Computed values

We ran B3LYP-D4/C-PCM with 12 explicit outer waters on the aqueous [TaO(C9H6NO)(OH)3]⁻ ion (octahedral, singlet, ligand bound by 1 phenolic O and 1 ring N; ligand, in any protonation state: 8-hydroxyquinolinate) and found that its mean bond length from Ta to the ligand's phenolic O is 2.101 Å, its mean bond length from Ta to the ligand's ring N is 2.409 Å, its mean bond length from Ta to oxo is 1.836 Å, its mean bond length from Ta to hydroxide is 1.981 Å, its number of hydrogen bonds donated to the outer waters is 3 and its number of hydrogen bonds accepted from the outer waters is 6.